Within GGA-PBEsol, HfSb (Cmcm) (r2SCAN structure, axes a < b < c) is found to have a ballistic conductance per area (across the (111) plane) of 0.273 ×10¹⁵ S/m². cubic SrHg (Pm-3m) (r2SCAN lattice parameters and atomic positions) was studied in HSE, where its ballistic conductance per area (across the (001) plane) equals 0.497 ×10¹⁵ S/m², its ballistic conductance per area (across the (110) plane) equals 0.561 ×10¹⁵ S/m² and its ballistic conductance per area (across the (111) plane) equals 0.601 ×10¹⁵ S/m². Within r²SCAN with spin–orbit coupling, B2 ScPd (r2SCAN lattice parameters and atomic positions) is found to have a ballistic conductance per area (across the (001) plane) of 0.835 ×10¹⁵ S/m², a ballistic conductance per area (across the (110) plane) of 0.950 ×10¹⁵ S/m² and a ballistic conductance per area (across the (111) plane) of 1.01 ×10¹⁵ S/m². LiAg (I41/amd) (r2SCAN structure) was studied in LAK (remark: the lattice has imaginary phonons at 295 K in one or more functionals), where its ballistic conductance per area (across the (001) plane) equals 0.740 ×10¹⁵ S/m², its ballistic conductance per area (across the (100) plane) equals 0.693 ×10¹⁵ S/m², its ballistic conductance per area (across the (110) plane) equals 0.739 ×10¹⁵ S/m², its ballistic conductance per area (across the (101) plane) equals 0.725 ×10¹⁵ S/m² and its ballistic conductance per area (across the (111) plane) equals 0.709 ×10¹⁵ S/m². hexagonal ZrRu2 (P6_3/mmc) (r2SCAN lattice parameters and atomic positions) was studied in r²SCAN with spin–orbit coupling, where its ballistic conductance per area (across the (0001) plane) equals 0.489 ×10¹⁵ S/m², its ballistic conductance per area (across the (10-10) plane) equals 0.406 ×10¹⁵ S/m², its ballistic conductance per area (across the (11-20) plane) equals 0.409 ×10¹⁵ S/m² and its ballistic conductance per area (across the (10-11) plane) equals 0.454 ×10¹⁵ S/m². orthorhombic YIrSi (Pnma) (at the r2SCAN equilibrium geometry, lattice constants ordered b < a < c) was studied in GGA-PBEsol, where its ballistic conductance per area (across the (111) plane) equals 0.309 ×10¹⁵ S/m². Within LAK, orthorhombic YRuB2 (Pnma) (at the r2SCAN equilibrium geometry, lattice constants ordered b < a < c) is found to have a ballistic conductance per area (across the (001) plane) of 0.317 ×10¹⁵ S/m², a ballistic conductance per area (across the (100) plane) of 0.335 ×10¹⁵ S/m², a ballistic conductance per area (across the (010) plane) of 0.377 ×10¹⁵ S/m², a ballistic conductance per area (across the (110) plane) of 0.342 ×10¹⁵ S/m², a ballistic conductance per area (across the (101) plane) of 0.334 ×10¹⁵ S/m² and a ballistic conductance per area (across the (011) plane) of 0.358 ×10¹⁵ S/m². orthorhombic Y3Tl5 (Cmcm) (at the r2SCAN equilibrium geometry, lattice constants ordered b < a < c) was studied in HSE, where its ballistic conductance per area (across the (001) plane) equals 0.324 ×10¹⁵ S/m², its ballistic conductance per area (across the (100) plane) equals 0.335 ×10¹⁵ S/m², its ballistic conductance per area (across the (010) plane) equals 0.297 ×10¹⁵ S/m², its ballistic conductance per area (across the (110) plane) equals 0.316 ×10¹⁵ S/m², its ballistic conductance per area (across the (101) plane) equals 0.316 ×10¹⁵ S/m² and its ballistic conductance per area (across the (011) plane) equals 0.316 ×10¹⁵ S/m². Within LAK, SnMo6S8 Chevrel phase (r2SCAN lattice parameters and atomic positions) is found to have a ballistic conductance per area (across the (0001) plane) of 0.261 ×10¹⁵ S/m², a ballistic conductance per area (across the (10-10) plane) of 0.209 ×10¹⁵ S/m², a ballistic conductance per area (across the (11-20) plane) of 0.206 ×10¹⁵ S/m² and a ballistic conductance per area (across the (10-11) plane) of 0.234 ×10¹⁵ S/m². CuBe2 (Fd-3m) (r2SCAN structure) was studied in r²SCAN, where its ballistic conductance per area (across the (001) plane) equals 0.573 ×10¹⁵ S/m², its ballistic conductance per area (across the (110) plane) equals 0.560 ×10¹⁵ S/m² and its ballistic conductance per area (across the (111) plane) equals 0.552 ×10¹⁵ S/m². antiperovskite Y3SnC (r2SCAN lattice parameters and atomic positions) was studied in LAK, where its ballistic conductance per area (across the (001) plane) equals 0.351 ×10¹⁵ S/m², its ballistic conductance per area (across the (110) plane) equals 0.317 ×10¹⁵ S/m² and its ballistic conductance per area (across the (111) plane) equals 0.313 ×10¹⁵ S/m². Within GGA-PBEsol, LaNiIn (P-62m) (r2SCAN structure) is found to have a ballistic conductance per area (across the (0001) plane) of 0.562 ×10¹⁵ S/m², a ballistic conductance per area (across the (10-10) plane) of 0.368 ×10¹⁵ S/m², a ballistic conductance per area (across the (11-20) plane) of 0.369 ×10¹⁵ S/m² and a ballistic conductance per area (across the (10-11) plane) of 0.529 ×10¹⁵ S/m². rock-salt zirconium nitride (r2SCAN lattice parameters and atomic positions) was studied in r²SCAN with spin–orbit coupling, where its ballistic conductance per area (across the (001) plane) equals 1.05 ×10¹⁵ S/m², its ballistic conductance per area (across the (110) plane) equals 1.13 ×10¹⁵ S/m² and its ballistic conductance per area (across the (111) plane) equals 1.16 ×10¹⁵ S/m². Within HSE, tetragonal CaRh2Si2 (I4/mmm) (r2SCAN lattice parameters and atomic positions) is found to have a ballistic conductance per area (across the (001) plane) of 0.535 ×10¹⁵ S/m², a ballistic conductance per area (across the (100) plane) of 0.408 ×10¹⁵ S/m², a ballistic conductance per area (across the (110) plane) of 0.400 ×10¹⁵ S/m², a ballistic conductance per area (across the (101) plane) of 0.428 ×10¹⁵ S/m² and a ballistic conductance per area (across the (111) plane) of 0.409 ×10¹⁵ S/m². tetragonal LiNi2P2 (I4/mmm) (r2SCAN lattice parameters and atomic positions) was studied in LAK, where its ballistic conductance per area (across the (001) plane) equals 0.605 ×10¹⁵ S/m², its ballistic conductance per area (across the (100) plane) equals 0.682 ×10¹⁵ S/m², its ballistic conductance per area (across the (110) plane) equals 0.667 ×10¹⁵ S/m², its ballistic conductance per area (across the (101) plane) equals 0.672 ×10¹⁵ S/m² and its ballistic conductance per area (across the (111) plane) equals 0.661 ×10¹⁵ S/m². hexagonal LiYGa4 (P-6m2) (r2SCAN lattice parameters and atomic positions) was studied in LAK, where its ballistic conductance per area (across the (0001) plane) equals 0.0637 ×10¹⁵ S/m², its ballistic conductance per area (across the (10-10) plane) equals 0.0778 ×10¹⁵ S/m², its ballistic conductance per area (across the (11-20) plane) equals 0.0784 ×10¹⁵ S/m² and its ballistic conductance per area (across the (10-11) plane) equals 0.0766 ×10¹⁵ S/m². orthorhombic YAu (Cmcm) (after r2SCAN structural relaxation, unit cell with a < c < b) was studied in LAK, where its ballistic conductance per area (across the (111) plane) equals 0.510 ×10¹⁵ S/m². Ca3Al2Ge2 (Immm) (r2SCAN structure, axes a < b < c) was studied in r²SCAN with spin–orbit coupling, where its ballistic conductance per area (across the (111) plane) equals 0.250 ×10¹⁵ S/m². Within r²SCAN, cubic Li2RhGa (F-43m) (r2SCAN lattice parameters and atomic positions) is found to have a ballistic conductance per area (across the (001) plane) of 0.809 ×10¹⁵ S/m², a ballistic conductance per area (across the (110) plane) of 0.765 ×10¹⁵ S/m² and a ballistic conductance per area (across the (111) plane) of 0.766 ×10¹⁵ S/m². Within LAK, orthorhombic YRhSi (Pnma) (at the r2SCAN equilibrium geometry, lattice constants ordered b < a < c) is found to have a ballistic conductance per area (across the (001) plane) of 0.265 ×10¹⁵ S/m², a ballistic conductance per area (across the (100) plane) of 0.281 ×10¹⁵ S/m², a ballistic conductance per area (across the (010) plane) of 0.404 ×10¹⁵ S/m², a ballistic conductance per area (across the (110) plane) of 0.382 ×10¹⁵ S/m², a ballistic conductance per area (across the (101) plane) of 0.292 ×10¹⁵ S/m² and a ballistic conductance per area (across the (011) plane) of 0.396 ×10¹⁵ S/m². Within LAK, L12 TiIr3 (Pm-3m) (remark: not checked against measurements) is found to have a ballistic conductance per area (across the (001) plane) of 0.917 ×10¹⁵ S/m², a ballistic conductance per area (across the (110) plane) of 0.871 ×10¹⁵ S/m², a ballistic conductance per area (across the (111) plane) of 0.886 ×10¹⁵ S/m² and a ballistic conductance per area (mean over all planes) of 0.891 ×10¹⁵ S/m². cubic LaIrSi (P2_13) (r2SCAN lattice parameters and atomic positions) was studied in r²SCAN with spin–orbit coupling, where its ballistic conductance per area (across the (001) plane) equals 0.186 ×10¹⁵ S/m², its ballistic conductance per area (across the (110) plane) equals 0.203 ×10¹⁵ S/m² and its ballistic conductance per area (across the (111) plane) equals 0.213 ×10¹⁵ S/m². orthorhombic TaPd2 (Immm) (r2SCAN-optimized geometry with lattice parameters a < b < c) was studied in r²SCAN with spin–orbit coupling, where its ballistic conductance per area (across the (111) plane) equals 0.870 ×10¹⁵ S/m². tetragonal In4PbBi3 (I4/mcm) (r2SCAN lattice parameters and atomic positions) was studied in r²SCAN (remark: without dispersion, so weakly bound layers or chains may lie too far apart), where its ballistic conductance per area (across the (001) plane) equals 0.181 ×10¹⁵ S/m², its ballistic conductance per area (across the (100) plane) equals 0.387 ×10¹⁵ S/m², its ballistic conductance per area (across the (110) plane) equals 0.364 ×10¹⁵ S/m², its ballistic conductance per area (across the (101) plane) equals 0.344 ×10¹⁵ S/m² and its ballistic conductance per area (across the (111) plane) equals 0.345 ×10¹⁵ S/m².